compound  space group  system  functional  remark  result
monoclinic zirconium(IV) oxide  No. 14  Nb$_{\mathrm{Zr}}$–C$_{\mathrm{O}}$ pair, charge -2, spin 1/2, on the O site with 4 Zr at a mean 2.21 Å, about C1 symmetry, nucleus: Zr with 7 O at 2.06 to 2.27 Å, 3.46 Å from the atom with the most spin  r2SCAN on HSE06 geometries  not checked against measurements  ⁹¹Zr quadrupole coupling constant C$_Q$ -21.3 MHz
hafnium zirconate (HfZrO$_4$)  No. 7  W$_{\mathrm{Hf}}$–Si$_{\mathrm{Hf}}$ pair, polar orthorhombic phase, Hf and Zr in alternate (001) planes, charge -1, spin 3/2, about C1 symmetry, nucleus: Zr with 7 O at 2.05 to 2.28 Å, 3.42 Å from the atom with the most spin  DFT-HSE06  not checked against measurements  ⁹¹Zr quadrupole coupling constant C$_Q$ 14.2 MHz; EFG asymmetry parameter η 0.80